Calculated properties

A neutral Ta vacancy (next to 4 C and 2 N) in Ta4WC2N3 (Cm) (30-atom cell) was studied in HSE06, where its average DOS within approximately ±0.4 eV of the Fermi level equals 0.252 states/eV per atom.
The (0 1 0) surface of In2GaP2As (No. 8) (thickness t = 6.1 Å) was studied in r2SCAN+D3(BJ)-ATM, where its theoretical band-gap energy equals 0.8 eV.